[RPBE//rev-vdW-DF2] the reaction chd* → cyclo[CH2CHCHCHCHCH]* + H* on Mo(110) precovered with 2.3 acac per nm², 1.75 nm² cell, acac: acetylacetonate, chd: 1,3-cyclohexadiene (remark: the layer has a lower arrangement that the search missed; the clean surface's cell may differ in width): difference in gas-referenced transition-state energy between the covered and clean surfaces (covered − clean) = 1.98 eV
[PBEsol ΔSCF on r²SCAN geometries] wurtzite gallium nitride [P63mc], Ca_Ga–F_N center, charge -1, atom: N with 3 Ga at 1.87 to 1.90 Å and 1 Ca at 2.26 Å, 2.3 Å from the defect (remark: such values missed their lab check): N 1s BE shift vs. pristine crystal = -1.26 eV
[DFT (r2SCAN)] tetragonal SrTiO3 [I4/mcm], Mg on Ti's site next to a vacancy of O, charge 0, on the O site with 2 Ti at 1.96 Å and 4 Sr at 2.76 Å, atom: Mg with 5 O at 1.93 to 2.00 Å, part of the defect: net Bader charge on Mg in the ground state = 1.66 e
[LAK on r²SCAN geometries] amorphous In-Ga-Zn oxide (In:Ga:Zn = 1:3:6), O atom (neighbours Ga at 1.83 Å (which has 4 O), Zn at 1.93 Å (4 O), Zn at 1.98 Å (4 O); 2.61 Å from the defect) at interstitial H (charge -1; as H on metal; nearest metals Ga at 1.6 Å, Ga at 2.0 Å, Ga at 2.9 Å, In at 3.0 Å and Zn at 3.3 Å) (remark: such values missed their lab check; a learned potential made the glass; usually not the lowest form at this charge): nuclear quadrupole coupling constant C_Q of ¹⁷O = 5.49 MHz, EFG asymmetry parameter η = 0.35
[RPBE] migration of Zn atoms along the symmetric Σ7 [-111] tilt grain boundary on the (321) plane in fcc Rh (remark: the same calculation in r2SCAN missed its lab check; may depend on the cell's width): Zn interstitial/interstitialcy migration energy, [1-45] direction = 1.41 eV
[DFT (r2SCAN)] amorphous In-Ga mixed oxide with a molar In-to-Ga ratio of 1:1, O atom (bonded to 3 In and 1 Ga; to 3 In without the defect; 3.73 Å from the defect) at interstitial H (charge +1; as a hydroxyl; nearest metals Ga at 2.4 Å, Ga at 2.4 Å, In at 2.8 Å, In at 2.9 Å and Ga at 3.0 Å) (remark: such values missed their lab check; a learned potential made the glass; includes a lasting rearrangement of the glass; the sign means little, as η is near 1): nuclear quadrupole coupling constant C_Q of ¹⁷O = 2.26 MHz, EFG asymmetry parameter η = 0.90
[r²SCAN on HSE06 geometries] zircon-type ZrSiO4, La_Zr–Va_O center, charge 0, spin 1/2, about Cs symmetry, nucleus: La with 7 O at 2.31 to 2.45 Å, part of the defect, 3.62 Å from the atom with the most spin (remark: this charge is never the stable one; the isotropic part lacks core polarization): isotropic part of the ¹³⁹La hyperfine tensor = 120 MHz, anisotropic HF constant b of ¹³⁹La (defined by A∥ = a + 2b) = 28.0 MHz
[HSE06 on r²SCAN+rVV10 geometries] Lu-doped layered hexagonal GaN (33.3% of cation sites, layers held flat), epitaxially strained to the (0001) plane of the wurtzite phase at -1% biaxial strain, single Ga32Lu16N48 SQS (remark: not checked against measurements): energy relative to the wurtzite film = 406.7 meV per formula unit
[DD-r²SCAN] monoclinic InGaZnO4 (IGZO) [P2/m], Al_Zn–Va_In center, cation-ordered model, 6-fold O-coordinated In site, mean neighbour distance 2.19 Å, spin moment 1 μB at charge +1 and 2 μB at charge 0, higher-energy local minimum at charge +1 (remark: the same atoms are lower as another defect; may be a broken-symmetry spin state; one charge is never the lowest (negative U); the spin is unsure): trap level E_t − E_v (1+/0) = 1.22 eV, trap depth E_c − E_t (1+/0) = 2.87 eV
[RPBE//r²SCAN+rVV10] otherwise hydrogen-terminated 4H-SiC(11-20) surface, reaction SiH3CH3(g) → SiH2CH3* + H* (dissociative adsorption; SiH2CH3 goes to the C atom and H to the Si atom) at two bonded surface atoms (bare Si and bare C), periodic cell with a 1.07 nm² cross section (remark: not checked against measurements): E_ads before reaction (negative = bound) = 0.10 eV, E_rxn of the product vs. separated reactants = -1.65 eV
[PBEsol on r²SCAN geometries] Co atom inserted into amorphous Hf2Si2O5N2, averaged over cells with only the lowest-energy site of each counted (remark: not checked against measurements; a learned potential made the glass; charge or spin leaves the guest in some cells; this method may prefer other sites): trap level E_t − E_v (3+/2+) = 0.14 eV
[DFT (r2SCAN)] amorphous In-Zn mixed oxide with a molar In-to-Zn ratio of 1:5, O atom (bonded to 1 In and 4 Zn at 2.02 to 2.28 Å), defect-free, melt-quenched sample 5 (remark: such values missed their lab check; a learned potential made the glass; the sign means little, as η is near 1): nuclear quadrupole coupling constant C_Q of ¹⁷O = -1.55 MHz, EFG asymmetry parameter η = 0.92